Simulation summary

DFT (PBEsol) gives hexagonal trisodium antimonide in P6_3/mmc, #194 a frequency of the lowest Γ-point optical mode (negative values denote imaginary frequencies) of 45.09 cm⁻¹. DFT (PBE) predicts that rock-salt CaS in Fm-3m has an electron effective mass m* of 0.41 mₑ. DFT (PBEsol) gives HfNi2Sn in Fm-3m (on the lattice of TiNi2Sn) a K_0 of 241 GPa. DFT (PBE) gives the indium scandium nitride In2ScN3 in P-3m1, #164 an E_form of -0.40 eV/atom.